Computed values

scalar-relativistic ωB97M-V predicts that an isolated system of one neutral argon atom and one neutral platinum atom (ΔE = E_pair − ΣE_atom, lowest electronic state identified) (remark: not checked against measurements; lacks spin-orbit coupling, which matters here) has a V(r = 1 Å) of 142.4 eV, a V(r = 1.1 Å) of 90.14 eV, a V(r = 1.2 Å) of 57.74 eV, a V(r = 1.3 Å) of 37.01 eV, a V(r = 1.4 Å) of 23.51 eV and a V(r = 1.5 Å) of 14.68 eV. scalar-relativistic MP2 predicts that an isolated system of one neutral fluorine atom and one neutral thallium atom (ΔE = E_pair − ΣE_atom, lowest electronic state identified) (remark: not checked against measurements; lacks spin-orbit coupling, which matters here) has a V(r = 1.5 Å) of 2.409 eV, a V(r = 1.6 Å) of -1.105 eV and a V(r = 1.8 Å) of -4.460 eV. scalar-relativistic CCSD(T) gives an isolated system of one neutral helium atom and one neutral calcium atom (ΔE = E_pair − ΣE_atom, lowest electronic state identified) (remark: not checked against measurements) a V(r = 0.25 Å) of 682.6 eV, a V(r = 0.3 Å) of 473.7 eV, a V(r = 0.35 Å) of 336.0 eV, a V(r = 0.4 Å) of 243.0 eV, a V(r = 0.45 Å) of 179.2 eV and a V(r = 0.5 Å) of 135.0 eV. scalar-relativistic PBE0 gives an isolated system of one neutral strontium atom and one neutral mercury atom (ΔE = E_pair − ΣE_atom, lowest electronic state identified) (remark: not checked against measurements) a V(r = 0.35 Å) of 10305.0 eV, a V(r = 0.4 Å) of 7107.4 eV, a V(r = 0.45 Å) of 4994.0 eV, a V(r = 0.5 Å) of 3551.5 eV, a V(r = 0.6 Å) of 1928.0 eV and a V(r = 0.7 Å) of 1129.8 eV. scalar-relativistic PBE0 gives an isolated system of one neutral krypton atom and one neutral tin atom (ΔE = E_pair − ΣE_atom, lowest electronic state identified) (remark: not checked against measurements) a V(r = 2.2 Å) of 2.465 eV, a V(r = 2.4 Å) of 1.099 eV, a V(r = 2.6 Å) of 0.441 eV, a V(r = 2.8 Å) of 0.138 eV, a V(r = 3 Å) of 0.009 eV and a V(r = 3.25 Å) of -0.043 eV. scalar-relativistic r²SCAN gives an isolated system of one neutral copper atom and one neutral iridium atom (ΔE = E_pair − ΣE_atom, lowest electronic state identified) (remark: not checked against measurements) a V(r = 0.35 Å) of 7829.4 eV, a V(r = 0.4 Å) of 5298.6 eV, a V(r = 0.45 Å) of 3716.2 eV, a V(r = 0.5 Å) of 2671.6 eV, a V(r = 0.6 Å) of 1412.8 eV and a V(r = 0.7 Å) of 764.6 eV. scalar-relativistic MP2 predicts that an isolated system of one neutral sodium atom and one neutral lanthanum atom (ΔE = E_pair − ΣE_atom, lowest electronic state identified) (remark: not checked against measurements) has a V(r = 1.1 Å) of 73.81 eV, a V(r = 1.2 Å) of 53.01 eV, a V(r = 1.3 Å) of 38.65 eV, a V(r = 1.4 Å) of 28.28 eV, a V(r = 1.5 Å) of 20.58 eV and a V(r = 1.6 Å) of 14.66 eV. scalar-relativistic CCSD(T) predicts that an isolated system of one neutral manganese atom and one neutral zirconium atom (ΔE = E_pair − ΣE_atom, lowest electronic state identified) (remark: not checked against measurements; less sure, as one determinant describes the pair poorly) has a V(r = 1.3 Å) of 17.95 eV, a V(r = 1.4 Å) of 9.267 eV, a V(r = 1.5 Å) of 4.423 eV, a V(r = 1.6 Å) of 2.383 eV and a V(r = 1.8 Å) of 0.164 eV.